Simulation summary

WC predicts that orthorhombic ZrTa2NbB4 [Pmm2] has an electronic density of states near the Fermi level (within about 0.2 eV) of 0.244 states/eV per atom. LDA gives tetragonal Sc3Cu2Zn [P4/mmm] an electronic density of states near the Fermi level (within about 0.2 eV) of 0.764 states/eV per atom. HSE06 gives trigonal CaInFeF6 [P3m1] a largest local magnetic moment (spin contribution) of 4.235 μ_B. AM05 gives NbAs [P4/nmm] an electronic density of states near the Fermi level (within about 0.2 eV) of 0.426 states/eV per atom and a Fermi-surface average of v_F of 3.770 10⁵ m/s. WC predicts that Zr2NbAuN [P4/mmm] has an electronic density of states near the Fermi level (within about 0.2 eV) of 0.598 states/eV per atom. PBEsol predicts that InGa3SbAs3 [Pm] has a lowest zone-centre optic mode frequency (negative when imaginary) of 22.43 1/cm. SevenNet-l3i5 (machine-learned potential) predicts that trigonal GaSiSb [P-3m1] (constrained to the GaGeSb lattice) (remark: without LO-TO splitting) has a top zone-centre optical mode of 364 1/cm. HSE06 gives rhombohedral PbZrO3 (PZO) [R-3] (remark: doubtful: it relaxed to a cell whose proportions differ from the given one's by over 8%) a theoretical bandgap of 4.05 eV. LDA predicts that MgLaPt2Al2 [P-3m1] has a formation energy per atom of -0.95 eV/atom. PBEsol gives cubic Fr2PdH6 [Fm-3m] (P = 1 GPa) a low-frequency dielectric constant of 5.8. PBEsol gives tetragonal MgCu4Zn2Ga [P4/mmm] a V/N of 13.0 Å³/atom. TASK predicts that orthorhombic Hf3PbO8 [Immm] ((001) biaxial strain, ε_∥ = -3%, ε_⊥ = 0) has a theoretical bandgap of 3.05 eV.